Computed values

Calculations on the Ge-Ge bond rupture of GeH-Ge under attack by OH⁻ in aqueous solution, at a corner of a ten-atom cage of germanium with H caps, as on a (111) face (cluster model) (3 further explicit waters, etchant at 1 mol/L, direct path with no adduct) with ωB97M-V/SMD//B3LYP-D4 (remark: this method missed its lab check; no saddle was found, so a constrained structure stands in for it) yield an electronic energy of the first transition state relative to the separated reactants (Ge-O forms and Ge-Ge breaks) of 23.0 kJ/mol.

With ωB97M-V/SMD//B3LYP-D4, we obtain for the aqueous cleavage of the Si-H bond of Si-H on the dimer of a nine-atom cage cut from Si(100) and capped with H (a cluster model of silicon) by HF2⁻ with NH4⁺ (3 further explicit waters, etchant at 1 mol/L, its parts already together, associative path) (remark: this method missed its lab check; the vibrations don't confirm a saddle) an electronic energy of the first transition state relative to the separated reactants (Si-F forms and 2 H transfers) of 24.6 kJ/mol.

Calculations on the aqueous cleavage of the Ti-O bond of Ti(OH)3-OTi(OH)3 (a cluster model of TiO2) by H2SO4 (3 further explicit waters, etchant at 1 mol/L, its parts already together, a path on which the metal first binds the new group) with ωB97M-V/SMD//B3LYP-D4 (remark: this method missed its lab check; no saddle was found, so a constrained structure stands in for it; includes the metal's uptake of water; the metal may hold too few waters; forms with a further bridge, which can be much lower, were left out) yield an electronic energy of the first transition state relative to the separated reactants (Ti-O forms) of -124.3 kJ/mol.

Calculations on the H₂O₂-induced oxidation in water of the Ga–P linkage in a GaCl₂(H₂O)–PH₂ cluster representing GaP (3 further explicit waters, etchant at 1 mol/L, multistep oxidation) with ωB97M-V/SMD//B3LYP-D4 (remark: this method missed its lab check; includes the metal's uptake of water; the metal may hold too few waters) yield an electronic energy of the first transition state relative to the separated reactants (H transfer) of 15.9 kJ/mol, an electronic energy of the first intermediate relative to the separated reactants (with the bond whole and no new group other than water on the metal) of -38.1 kJ/mol, an electronic energy of the second transition state relative to the separated reactants (Ga-O forms and 3 H transfers) of 22.0 kJ/mol and an electronic energy of the second intermediate relative to the separated reactants (with the bond whole and a new group other than water on the metal) of -31.4 kJ/mol.

Calculations on HF-mediated In–As bond scission in the InAs model cluster In(OH)₂(H₂O)-AsH₂ in water (4 further explicit waters, etchant at 1 mol/L, a path on which the metal first binds the new group) with ωB97M-V/SMD//B3LYP-D4 (remark: this method missed its lab check; no saddle was found, so a constrained structure stands in for it; includes the metal's uptake of water; the metal may hold too few waters) yield an electronic energy of the first transition state relative to the separated reactants (In-F forms) of -53.3 kJ/mol.

With ωB97M-V/SMD//B3LYP-D4, we obtain for the rupture of the Ge–N linkage of GeF₃-NHGe(OH)₃, a molecular model of the oxidised germanium nitride surface, by the F⁻ anion in aqueous medium (3 further explicit waters, etchant at 1 mol/L, associative path) (remark: this method missed its lab check) an electronic energy of the first transition state relative to the separated reactants (Ge-F forms) of -56.7 kJ/mol, an electronic energy of the first intermediate relative to the separated reactants (adduct) of -141.0 kJ/mol, an electronic energy of the second transition state relative to the separated reactants (Ge-O forms) of -118.9 kJ/mol, an electronic energy of the second intermediate relative to the separated reactants (adduct) of -143.1 kJ/mol, an electronic energy of the third transition state relative to the separated reactants (3 H transfers) of -113.6 kJ/mol and an electronic energy of the third intermediate relative to the separated reactants (adduct) of -193.7 kJ/mol.

With ωB97M-V/SMD//B3LYP-D4, we obtain for the aqueous cleavage of the W-O bond of WO2(OH)-OWO2OH (a cluster model of WO3) by H3PO4 (4 further explicit waters, etchant at 1 mol/L, a path on which the metal first binds the new group) (remark: this method missed its lab check; the vibrations don't confirm a saddle; includes the metal's uptake of water; the metal may hold too few waters; forms with a further bridge, which can be much lower, were left out) an electronic energy of the first transition state relative to the separated reactants (W-O forms) of -106.6 kJ/mol.

With ωB97M-V/SMD//B3LYP-D4, we obtain for the attack of the F⁻ ion on Si(SiH₃)₃–Br (a cluster mimicking halogen-etched silicon) with Si–Br bond cleavage under aqueous conditions (1 further explicit water, etchant at 1 mol/L, associative path) (remark: this method missed its lab check; no saddle was found, so a constrained structure stands in for it; with so few waters the separated reactants lie too high, so the etchant seems too reactive) an electronic energy of the first transition state relative to the separated reactants (Si-F forms) of -26.6 kJ/mol and an electronic energy of the second transition state relative to the separated reactants (Si-Br breaks) of -128.0 kJ/mol.